Simulation summary

formula & symmetry & case & method & remark & binding energy to the dislocation in charge state 0 (positive = attractive) [eV] \\
\hline
Si & Fd-3m & Sn on Si's site at the Lomer edge dislocation, Burgers vector 1/2⟨110⟩, line along ⟨110⟩, glide plane (001), core structure: 5/7 ring, one defect per 15.4 Å of line & HSE06 on r²SCAN geometries & the same calculation in r2SCAN missed its lab check; the crystal between the cell's cores is strongly sheared & 0.99 \\